Calculations on the reaction O-[C5H13O2Si]* + RuCp2 → O-Ru(C5H5)* + [C5H13O2Si]C5H5 (RuCp2 = bis(cyclopentadienyl)ruthenium) at a full inhibitor layer of trimethoxy(propyl)silane (bound by Si(nPr)(OMe)3 + H* → SiC5H13O2* + CH4O; 2.8 per nm²) on OH-terminated amorphous SiO2 (4.1 OH nm⁻²) (1.45 nm² cell) with optB88-vdW//r2SCAN+rVV10 (remark: not checked against measurements; from a constrained structure, not a true saddle; one patch of a glass that a learned potential made; the slab has a lower form) yield a TS energy relative to separated reactants of 4.52 eV and a surface reaction barrier starting from the adsorbed state of 5.22 eV. Calculations on the reaction Hf(NMe2)4 → C8H23HfN4* + H* (by C-H scission; Hf(NMe2)4 = tetrakis(dimethylamido)hafnium) at a full inhibitor layer of butanal (bound by butanal → C4H7O* + ½ H2; 5.9 per nm²), less one molecule per cell, on bare Mo(110) slab (1.54 nm² cell) with r2SCAN+rVV10 (remark: not checked against measurements) yield a TS energy relative to separated reactants of 1.42 eV, a surface reaction barrier starting from the adsorbed state of 2.19 eV and a transition-state energy difference between the inhibited and uninhibited surfaces (inhibited − uninhibited, each at its best site) of 4.67 eV. Calculations on the reaction O-H* + Hf(NMe2)4 → O-Hf(NMe2)3* + HNMe2 (Hf(NMe2)4 = tetrakis(dimethylamido)hafnium) at a full inhibitor layer of (dimethylamino)trimethylsilane (bound by SiMe3(NMe2) + H* → SiC3H9* + C2H7N; 2.7 per nm²), less one molecule per cell, on OH-terminated amorphous Al2O3 (7.2 OH nm⁻²) (1.11 nm² cell) with r2SCAN+rVV10 (remark: not checked against measurements; one patch of a glass that a learned potential made; the slab has a lower form) yield a TS energy relative to separated reactants of -0.74 eV, a surface reaction barrier starting from the adsorbed state of 0.31 eV, a ΔE_rxn (separated reactants → adsorbed products) of -1.45 eV and an overall reaction energy, separated reactants to separated products of -1.38 eV. With r2SCAN+rVV10, we obtain for the etch step (*N)2GeF2 + HF(g) + H2O(g) → (*N)GeF3···*NH + H2O(g) (HF adding across the Ge-N back bond, with H2O as the proton's relay; once the site has reacted with 1 HF; Ge in place of the reacting Si atom; the site also has a dative bond to *NH2) on β-Si3N4(0001) surface with 6.0 NH2 groups and 6.0 NH groups per nm² (1.50 nm² cell) (remark: this method missed its lab check on barriers) a barrier height relative to the separated reactants of -0.67 eV and an E_a,rev (from adsorbed products) of 0.63 eV. Calculations on the reaction HfCl4 → HfCl3* + Cl* at a full inhibitor layer of butylphosphonic acid (bound by BuPO3H2 → PC4H10O3* + ½ H2; 5.4 per nm²) on bare W(110) slab (1.48 nm² cell) with optB88-vdW//r2SCAN+rVV10 (remark: not checked against measurements; the inhibitors move aside, over an unknown barrier; the top may be a constrained point on the way into the layer) yield a TS energy relative to separated reactants of 1.39 eV and a transition-state energy difference between the inhibited and uninhibited surfaces (inhibited − uninhibited, each at its best site) of 3.84 eV. Calculations on the reaction [C5H7O2]* + Ru(cymene)(chd) → [C5H7O2]Ru(cymene)* + chd (Ru(cymene)(chd) = (1,3-cyclohexadiene)(p-cymene)ruthenium) at a full inhibitor layer of acetylacetone (enol) (bound by Hacac → C5H7O2* + ½ H2; 2.5 per nm²) on bare Ru(0001) slab (1.57 nm² cell) with rev-vdW-DF2//r2SCAN+rVV10 (remark: not checked against measurements; from a constrained structure, not a true saddle; the products lie above the transition state) yield a TS energy relative to separated reactants of 1.70 eV. With rev-vdW-DF2 on r2SCAN+rVV10 geometries, we obtain for the reaction Si-O + HCl → Si-Cl + H-O of one molecule with one Si-O bond in organosilicate glass (SiCOH) with CH3/Si = 1 (Si22C22O33H66 model) (mean over 3 typical bonds) (remark: barely checked against measurements; the glass is a bond-switching model; probably about 0.2 eV too low, to judge by coupled cluster on molecules) an E_TS (vs. free gas + empty glass) of 1.21 eV and a barrier to reaction from the molecule's energetically most favourable state beside the bond of 1.54 eV. Calculations on the reaction [C2H5S]* + Hf(NMe2)4 → NMe2* + [C2H5S]Hf(NMe2)3 (Hf(NMe2)4 = tetrakis(dimethylamido)hafnium) at a full inhibitor layer of ethanethiol (bound by EtSH + OH* → C2H5S* + H2O; 3.3 per nm²), less one molecule per cell, on OH-terminated amorphous HfO2 (6.7 OH nm⁻²) (1.19 nm² cell) with optB88-vdW//r2SCAN+rVV10 (remark: not checked against measurements; an unconfirmed saddle; one patch of a glass that a learned potential made) yield a TS energy relative to separated reactants of -0.82 eV and a surface reaction barrier starting from the adsorbed state of 0.67 eV. With r2SCAN+rVV10, we obtain for the reaction [C4H7O]* + Mo(NtBu)2(NMe2)2 → NMe2* + [C4H7O]Mo(NtBu)2(NMe2)* (Mo(NtBu)2(NMe2)2 = bis(tert-butylimido)bis(dimethylamido)molybdenum) at a full inhibitor layer of butanal (bound by butanal → C4H7O* + ½ H2; 5.6 per nm²), less one molecule per cell, on bare TiN(100) (1.78 nm² cell) (remark: not checked against measurements; an unconfirmed saddle) a TS energy relative to separated reactants of 1.26 eV and a surface reaction barrier starting from the adsorbed state of 2.09 eV. Calculations on the etch step Cl(g) → Cl (on the site's own Si), with the surface's Si-Si (the named bond) parted (the first reaction of Cl• near the Si-Si back bond of (*Si)2SiCl2; once the site has reacted with 1 HCl) on Si(111) covered by 1 ML H (one per top Si atom) (1.15 nm² cell) with r2SCAN+rVV10 (remark: this method missed its lab check on barriers; a barrierless path may exist; another bond may react more easily; its electronic state is in doubt; semilocal DFT tends to lower or remove radicals' barriers; the etchant has already bound at the start; the path was followed in a higher electronic state; the saddle may be that of another motion; without the halogen atom's spin-orbit coupling) yield a TS energy relative to separated reactants of -1.13 eV. Calculations on the reaction Al-O + NH3 → Al-NH2 + H-O of one molecule with one Al-O bond in amorphous phase of HfAl2O5 (at one 1.8 Å bond picked for a low transition state, with the attacked Al bonded to 4 O, and the leaving O to 3 Al at angles of 120° and 131° to the bond) with PBE0-D3(BJ) on r2SCAN+rVV10 geometries (remark: barely checked against measurements; a learned potential made the glass; other bonds change too; probably about 0.2 eV too low, to judge by coupled cluster on molecules; the search is unsure in glasses with a metal; includes a lasting rearrangement of the glass) yield an E_TS (vs. free gas + empty glass) of 0.53 eV. With optB88-vdW//r2SCAN+rVV10, we obtain for the reaction HfCp(NMe2)3 → C11H22HfN3* + H* (by C-H scission; HfCp(NMe2)3 = (cyclopentadienyl)tris(dimethylamido)hafnium) at a full inhibitor layer of methanethiol (bound by MeSH → CH3S* + ½ H2; 6.1 per nm²), less one molecule per cell, on bare Cu(111) (1.48 nm² cell) (remark: not checked against measurements; an unconfirmed saddle; the inhibitors move aside, over an unknown barrier) a TS energy relative to separated reactants of -0.01 eV, a surface reaction barrier starting from the adsorbed state of 1.06 eV and a transition-state energy difference between the inhibited and uninhibited surfaces (inhibited − uninhibited, each at its best site) of 0.53 eV. With r2SCAN+rVV10, we obtain for the reaction O-H* + Ru(EtCp)2 → O-Ru(EtCp)* + EtCpH (Ru(EtCp)2 = bis(ethylcyclopentadienyl)ruthenium) at a full inhibitor layer of 3-hexyne (bound by hexyne + H* → C6H11*; 3.0 per nm²) on hydroxylated monoclinic ZrO2(-111), with 4.5 bridging OH per nm² (1.33 nm² cell) (remark: not checked against measurements; from a constrained structure, not a true saddle) a TS energy relative to separated reactants of 4.98 eV, a surface reaction barrier starting from the adsorbed state of 5.66 eV and a transition-state energy difference between the inhibited and uninhibited surfaces (inhibited − uninhibited, each at its best site) of 4.19 eV. With r2SCAN on r2SCAN+rVV10 geometries, we obtain for the reaction Si-O + NH3 → Si-NH2 + H-O of one molecule with one Si-O bond in phosphosilicate glass with one P to eight Si (modelled as Si32P4O74) (at one 1.61 Å bond picked as typical, with the attacked Si bonded to 4 O, and the leaving O to 2 Si at an angle of 156° to the bond) (remark: barely checked against measurements; the glass is a bond-switching model; probably about 0.2 eV too low, to judge by coupled cluster on molecules; the attacked bond doesn't fully break; a higher saddle may lie on the way) an E_TS (vs. free gas + empty glass) of 2.34 eV and a barrier to reaction from the molecule's energetically most favourable state beside the bond of 2.29 eV. With rev-vdW-DF2 on r2SCAN+rVV10 geometries, we obtain for the reaction Si-N + H2O → Si-OH + H-N of one molecule with one Si-N bond in amorphous SiN:H containing 20 at.% hydrogen (modeled as Si44N62H26) (at one 1.8 Å bond picked as typical, with the attacked Si bonded to 4 N, and the leaving N to 3 Si at angles of 113° and 140° to the bond) (remark: barely checked against measurements; the glass is a bond-switching model; probably about 0.2 eV too low, to judge by coupled cluster on molecules; the attacked bond doesn't fully break; includes a lasting rearrangement of the glass) an E_TS (vs. free gas + empty glass) of 1.97 eV. With r2SCAN+rVV10, we obtain for the reaction Si-O + H2O → Si-OH + H-O of one molecule with one Si-O bond in amorphous HfSiO4 (at one 1.68 Å bond picked for a low product, with the attacked Si bonded to 4 O, and the leaving O to 2 Si at an angle of 130° to the bond) (remark: barely checked against measurements; a learned potential made the glass; other bonds change too; probably about 0.2 eV too low, to judge by coupled cluster on molecules; the search is unsure in glasses with a metal) an E_TS (vs. free gas + empty glass) of 1.88 eV.